## HfSiO₄ (#141), Zn(Hf), charge -1, spin 1/2, about Cs symmetry, nucleus: O with 1 Si at 1.62 Å, 1 Hf at 2.16 Å and 1 Zn at 2.16 Å, 2.59 Å from the atom with the most spin
PBEsol on HSE06 geometries results
remark: this charge is never the stable one
Fermi contact hyperfine coupling a_iso of ¹⁷O: -3.26 MHz
electron–nuclear dipolar coupling constant T for ¹⁷O (A∥ = A_iso + 2T): -3.40 MHz
¹⁷O CQ: 3.22 MHz
spin density integrated over the atom's Voronoi cell: 0.024 electrons

## monoclinic Ga₂O₃, Li(Ga)–Hᵢ complex, charge 0, spin 1/2, on the Ga site with 4 O at a mean 1.84 Å, about C1 symmetry, nucleus: O with 2 Ga at 1.89 to 2.00 Å and 1 Li at 1.90 Å, with the most spin
r2SCAN on HSE06 geometries results
remark: in a test radical the isotropic part was over 25% off the all-electron value
Fermi contact hyperfine coupling a_iso of ¹⁷O: -101 MHz
electron–nuclear dipolar coupling constant T for ¹⁷O (A∥ = A_iso + 2T): -115 MHz

## sapphire (Al₂O₃), Co(Al), charge +1, spin 1/2, about C3 symmetry, nucleus: O with 4 Al at 1.84 to 1.98 Å, 3.52 Å from the atom with the most spin, mean of 3 alike
PBEsol on HSE06 geometries results
Fermi contact hyperfine coupling a_iso of ¹⁷O: -0.84 MHz
electron–nuclear dipolar coupling constant T for ¹⁷O (A∥ = A_iso + 2T): -1.23 MHz
¹⁷O CQ: 2.21 MHz
spin density integrated over the atom's Voronoi cell: 0.007 electrons

## monoclinic ZrO₂, Mo(Zr), charge -1, spin 3/2, about C1 symmetry, nucleus: O with 3 Zr at 2.09 to 2.16 Å, 2.73 Å from the atom with the most spin
PBEsol on HSE06 geometries results
Fermi contact hyperfine coupling a_iso of ¹⁷O: -11.1 MHz
electron–nuclear dipolar coupling constant T for ¹⁷O (A∥ = A_iso + 2T): -1.62 MHz
¹⁷O CQ: 1.26 MHz
spin density integrated over the atom's Voronoi cell: 0.052 electrons

## monoclinic HfO2 (P21/c), La on Hf's site next to Ta on Hf's site, charge -1, spin 1/2, about C1 symmetry, nucleus: O with 1 Ta at 2.04 Å and 2 Hf at 2.08 to 2.13 Å, 2.04 Å from the atom with the most spin
PBEsol on HSE06 geometries results
Fermi contact hyperfine coupling a_iso of ¹⁷O: 3.68 MHz
electron–nuclear dipolar coupling constant T for ¹⁷O (A∥ = A_iso + 2T): -2.98 MHz
spin density integrated over the atom's Voronoi cell: 0.036 electrons

## rutile SnO2 (P42/mnm), Pd on Sn's site, charge -1, spin 1/2, about C2h symmetry, nucleus: O with 2 Sn at 1.99 to 2.00 Å and 1 Pd at 2.19 Å, 2.19 Å from the atom with the most spin, mean of 2 alike
HSE06 results
Fermi contact hyperfine coupling a_iso of ¹⁷O: -95.8 MHz
electron–nuclear dipolar coupling constant T for ¹⁷O (A∥ = A_iso + 2T): -19.9 MHz
¹⁷O CQ: 6.67 MHz
EFG asymmetry (Vxx − Vyy)/Vzz: 0.53
spin density integrated over the atom's Voronoi cell: 0.124 electrons
s-orbital spin population in the atom's PAW sphere: 0.012 electrons

## MgO (#225), Ga(Mg)–Ga(Mg) complex, charge -1, spin 1/2, about C2h symmetry, nucleus: O with 4 Mg at 1.90 to 2.12 Å and 1 Ga at 2.13 Å, 2.13 Å from the atom with the most spin, mean of 2 alike
DD-PBE0 on HSE06 geometries results
remark: this charge is never the stable one
Fermi contact hyperfine coupling a_iso of ¹⁷O: 14.0 MHz
electron–nuclear dipolar coupling constant T for ¹⁷O (A∥ = A_iso + 2T): -10.0 MHz
¹⁷O CQ: 3.04 MHz
spin density integrated over the atom's Voronoi cell: 0.036 electrons

## HfZrO₄ (#7), Cr(Hf), polar orthorhombic phase, Hf and Zr in alternate (001) planes, charge 0, spin 1, about C1 symmetry, nucleus: O with 1 Cr at 1.79 Å, 1 Hf at 2.32 Å and 1 Zr at 2.32 Å, 1.79 Å from the atom with the most spin
r2SCAN on HSE06 geometries results
remark: in a test radical the isotropic part was over 25% off the all-electron value
Fermi contact hyperfine coupling a_iso of ¹⁷O: 4.22 MHz
electron–nuclear dipolar coupling constant T for ¹⁷O (A∥ = A_iso + 2T): -7.50 MHz

## low quartz (SiO₂), Sn(Si)–Zr(Si) complex, charge +1, spin 1/2, about C1 symmetry, nucleus: O with 1 Si at 1.62 Å and 1 Zr at 1.93 Å, 2.57 Å from the atom with the most spin
HSE06 results
Fermi contact hyperfine coupling a_iso of ¹⁷O: -13.1 MHz
electron–nuclear dipolar coupling constant T for ¹⁷O (A∥ = A_iso + 2T): -6.90 MHz
¹⁷O CQ: -2.74 MHz
EFG asymmetry (Vxx − Vyy)/Vzz: 0.15
spin density integrated over the atom's Voronoi cell: 0.037 electrons
s-orbital spin population in the atom's PAW sphere: 0.002 electrons

## sinoite (Si₂N₂O), N(O)–N(O) complex, charge +1, spin 1/2, about Cs symmetry, nucleus: O with 2 Si at 1.62 Å, 4.01 Å from the atom with the most spin
HSE06 results
Fermi contact hyperfine coupling a_iso of ¹⁷O: -0.64 MHz
electron–nuclear dipolar coupling constant T for ¹⁷O (A∥ = A_iso + 2T): -0.65 MHz
¹⁷O CQ: -5.23 MHz
EFG asymmetry (Vxx − Vyy)/Vzz: 0.11
spin density integrated over the atom's Voronoi cell: 0.004 electrons
Np↑ − Np↓ in the atom's PAW sphere: 0.002 electrons

## anatase TiO₂, Al(Ti)–N(O) complex, charge +1, spin 1/2, about Cs symmetry, nucleus: O with 1 Al at 1.89 Å and 2 Ti at 1.90 to 1.96 Å, 2.66 Å from the atom with the most spin, mean of 2 alike
HSE06 results
Fermi contact hyperfine coupling a_iso of ¹⁷O: -10.1 MHz
electron–nuclear dipolar coupling constant T for ¹⁷O (A∥ = A_iso + 2T): -2.02 MHz
¹⁷O CQ: -1.13 MHz
EFG asymmetry (Vxx − Vyy)/Vzz: 0.52
spin density integrated over the atom's Voronoi cell: 0.012 electrons
s-orbital spin population in the atom's PAW sphere: 0.001 electrons

## zircon-type ZrSiO₄, Y(Zr), charge 0, spin 1/2, about C1 symmetry, nucleus: O with 1 Si at 1.64 Å and 2 Zr at 2.16 to 2.28 Å, 2.69 Å from the atom with the most spin
HSE06 results
remark: the defect's images may have set the spin's place
Fermi contact hyperfine coupling a_iso of ¹⁷O: -4.91 MHz
electron–nuclear dipolar coupling constant T for ¹⁷O (A∥ = A_iso + 2T): -2.56 MHz
¹⁷O CQ: 3.27 MHz
EFG asymmetry (Vxx − Vyy)/Vzz: 0.81
spin density integrated over the atom's Voronoi cell: 0.013 electrons
s-orbital spin population in the atom's PAW sphere: 0.001 electrons